Computed values

diffusion of Ru along the Cu(111)–TaN(0001) coincidence boundary, with N-terminated WC-type TaN, 4:3 lattice match, 30° rotation, strains of -0.6% and -0.6% in TaN by r²SCAN (remark: this method missed its lab check; an idealized interface) => ΔE_sub of Ru relative to the most stable Ru state there 0.00 eV, relative energy of the substitutional Ru–vacancy pair on Cu sites, referenced to the most stable Ru state there 0.33 eV